Calculated properties

formula; symmetry; system; functional; remark; result
tetragonal AgBaTeF; P4/nmm; Zn_Ag defect, 1/8 substitution; WC; doubtful: it includes the strain energy of another functional's geometry; substitution energy E_sub 1.25 eV
monoclinic CuScSrTe₃; P2₁/m; (010)-oriented surface, thickness t = 4.2 Å; DFT-HSE06; -; CBM depth below vacuum 3.03 eV
monoclinic hafnium germanate (HfGeO₄); C2/c; Si_Ge defect, 1/4 substitution; mTASK; -; "computed largest eigenvalue gap in the neighborhood of the Fermi level 6.014 eV; computed occupied-unoccupied gap 6.014 eV"
rhombohedral Sn₄SbP₂; R3̄m; (112̄0)-oriented surface, thickness t = 10.2 Å; DFT (LDA); -; density of states N(E) averaged over approximately EF ± 0.2 eV 0.366 states/eV per atom
BaAl2Te4; P4/nbm; (100) surface, 16.9 Å film; DFT-PBEsol; -; ionisation energy 5.42 eV
monoclinic RhSrO₄; C2/c; -; MACE-MPA-0 (machine-learned potential); -; θD^el 277.4 K
orthorhombic AlYC; Cmcm; (110)-oriented surface, thickness t = 13.0 Å; DFT-HSE06; -; computed energy gap 0.00 eV
trigonal In₂Rh₃Mg; P3̄m1; (101̄0)-oriented surface, thickness t = 11.6 Å; r2SCAN+D3(BJ)-ATM; -; E_vac − EF 4.32 eV
tetragonal Mo₄Ta₅; I4/mmm; (110)-oriented surface, thickness t = 6.8 Å; DFT-r2SCAN; -; "mean distance to the closest neighbouring atom 2.736 angstrom; z_max − z_min of the slab's atomic positions 4.436 angstrom; shortest nearest-neighbor distance 2.733 angstrom"
tetragonal AlCoIrTa; P4mm; Ti_Ta defect, 1/8 substitution; DFT-PBEsol; -; substitution energy E_sub -0.27 eV
monoclinic In₂Sr₂O₅; C2/m; (100)-oriented surface, thickness t = 9.6 Å; DFT-r2SCAN; -; computed energy gap 1.81 eV
monoclinic Cu₂MgP₂O₈; C2; V_Cu⁰ defect (site 1 of 2), 52 atoms/cell; r2SCAN+D3(BJ); -; "computed largest eigenvalue gap in the neighborhood of the Fermi level 0.409 eV; computed occupied-unoccupied gap 0.029 eV"
TaVW4; P4/mmm; neutral W vacancy (next to 4 Ta, 1 V and 9 W), 24-atom cell; AM05; -; density of states N(E) averaged over approximately EF ± 0.4 eV 0.649 states/eV per atom
monoclinic PtHgCl₆; C2/m; 2D slab, thickness 1 layer; vdW-DF2; -; ionisation energy 6.72 eV
tetragonal Ag₅PO₄Te; P4/nmm; Bi_Te defect, 1/4 substitution; MS0; doubtful: it includes the strain energy of another functional's geometry; substitution energy E_sub 0.86 eV
Ca2RuIr3Si4; P-4m2; La substituting for Ca, 1 in 8; r2SCAN+SOC; -; substitution energy E_sub -0.70 eV
rhombohedral Zn₄SiGe₃O₁₂; R3; -; rigid-ion Morse (force field); -; "modulus of rigidity (Hill average) 114.5 GPa; aggregate Young's modulus Y (VRH) 295.9 GPa; highest phonon frequency at q = 0 for the cell used in the calculation 902.2 cm^-1; mixing energy relative to ZnGeO₃ and ZnSiO₃ in the R3c structure 4.479 meV atom⁻¹; Voigt-Reuss-Hill Poisson ratio ν_VRH 0.292; polycrystalline longitudinal sound velocity 7.890 km s⁻¹"
MnFe5CoGe; Pm; -; DFT-HSE06; -; "density of states N(E) averaged over approximately EF ± 0.4 eV 0.319 states/eV per atom; spin polarisation near the Fermi level -27.01 %; maximum atom-resolved spin moment 3.739 Bohr magnetons"
tetragonal AlCo₈; I4/mmm; -; DFT-PBEsol; -; cell volume per atom 10.6 Å^3/atom
MgScIr4Ga2; P4/mmm; neutral Mg vacancy, 32-atom cell, from the pure elements; DFT (LDA); doubtful: it includes the strain energy of another functional's geometry; formation energy E_f 3.22 eV
tetragonal Ga₃Co₂V; P4/mmm; -; DFT-PBEsol; -; density of states N(E) averaged over approximately EF ± 0.4 eV 0.663 states/eV per atom
tetragonal La₈Si₅As; I4̄; V_La⁰ defect (site 1 of 2), pure-element reservoirs, 28-atom supercell; PET-OMAD-S (machine-learned potential); -; formation energy E_f 2.28 eV
orthorhombic Sc₅AsSe₄; Immm; As_Se⁰ defect (site 1 of 2), pure-element reservoirs, 30-atom supercell; DFT-r2SCAN; -; formation energy E_f 0.19 eV
MgV4S8; F-43m; (001) surface, 9.7 Å film; HISS; doubtful: it includes the strain energy of another functional's geometry; surface formation energy 0.10 J m⁻²
SbSeCl; R-3m; sheet, 3 layers; PBEsol+D3(BJ); doubtful; ionisation energy 6.40 eV
Y5Bi4Se; I4/m; -; vdW-DF-cx; -; density of states N(E) averaged over approximately EF ± 0.2 eV 0.244 states/eV per atom
tetragonal Pt₂YMg; P4/mmm; -; DFT-PBEsol; doubtful; avg. Fermi velocity vF 6.874 10⁵ m/s
hexagonal plutonium sesquioxide; -; (101̄1)-oriented surface, thickness t = 8.5 Å; vdW-DF2; doubtful; E_vac − EF 2.96 eV
monoclinic CoFe₁₁B₄; Pm; -; DFT-r2SCAN; -; computed energy gap 0.00 eV
hexagonal Al₃IrHf₂; P6₃/mmc; V_Al⁰ defect, pure-element reservoirs, 36-atom supercell; DFT-PBEsol; -; formation energy E_f 2.62 eV
trigonal Zn₂AuY₃; P3̄m1; (112̄0)-oriented surface, thickness t = 7.5 Å; DFT-PBEsol; -; density of states N(E) averaged over approximately EF ± 0.2 eV 1.036 states/eV per atom
orthorhombic Ga₃NAs₂; C222₁; Pb_Ga defect (next to 2 N), 1/12 substitution; DFT-HSE06; -; computed occupied-unoccupied gap 0.000 eV